Within a calculation of effective masses (r2SCAN on HSE06's structure, without spin-orbit coupling), rutile SnO2 (P42/mnm) (remark: or more) is found to have a CB to CB+1 separation ΔE at the CBM k-point of 5.00 eV. CuCl (Fm-3m) was studied in r2SCAN+rVV10 (remark: or more), where its CB to CB+1 separation ΔE at the CBM k-point equals 5.00 eV and its smallest splitting between the lowest and next conduction bands near the conduction band minimum equals 5.00 eV. Within a calculation of effective masses (r2SCAN on HSE06's structure, without spin-orbit coupling), Na4CO4 (I-42m) (remark: or more) is found to have a CB to CB+1 separation ΔE at the CBM k-point of 5.00 eV. Within a calculation of effective masses (r2SCAN on HSE06's structure, without spin-orbit coupling), AlSnAsO6 (P312) (remark: or more) is found to have a CB to CB+1 separation ΔE at the CBM k-point of 5.00 eV.